{"formula": "monoclinic Ta10CoIr", "sg": "C2/m", "xc": "DFT (PBEsol)", "remark": "doubtful: it relaxed to a cell whose proportions differ from the given one's by over 8%", "energy of formation [eV/atom]": -0.14}
{"formula": "orthorhombic lutetium monosilicide", "sg": "Cmcm", "xc": "DFT (r2SCAN)", "energy of formation [eV/atom]": -0.86}
{"formula": "tetragonal Al2S2Se", "sg": "I4_1md", "xc": "DFT (r2SCAN)", "energy of formation [eV/atom]": -1.18}
{"formula": "cubic Na3NbSe4", "sg": "I-43m", "xc": "PET-OMat-S (machine-learned potential)", "energy of formation [eV/atom]": -0.96}
{"formula": "beta-strontium cyanamide", "xc": "DFT-LDA", "remark": "doubtful: it includes the strain energy of another functional's geometry", "energy of formation [eV/atom]": -1.00, "experimental value": "SrCN2 (phase not stated): formation enthalpy = -72.5 kcal/mol (298 K)"}
{"formula": "GaAl2N3", "sg": "Immm", "xc": "PET-OMAD-S (machine-learned potential)", "energy of formation [eV/atom]": -0.97}
{"formula": "Ru2PtAg", "sg": "Pmmm", "xc": "DFT (r2SCAN)", "remark": "doubtful: it includes the strain energy of another functional's geometry", "energy of formation [eV/atom]": 0.41}
{"formula": "orthorhombic Ba2MgInZn2Ga4", "sg": "C222", "xc": "hybrid DFT (HSE06)", "energy of formation [eV/atom]": -0.40}
{"formula": "monoclinic Mg3PI3", "sg": "Pm", "xc": "DFT (PBEsol)", "energy of formation [eV/atom]": -0.94}
{"formula": "tetragonal ordered Sn0.5Ge0.5P", "sg": "I-42d", "xc": "hybrid DFT (HSE06)", "energy of formation [eV/atom]": 0.20}
{"formula": "monoclinic Sr4AgAu3Bi4", "sg": "Cm", "xc": "DFT (r2SCAN)", "energy of formation [eV/atom]": -0.81}
{"formula": "Ga2Te2S3", "sg": "C2/m", "xc": "DFT-LDA", "energy of formation [eV/atom]": -0.38}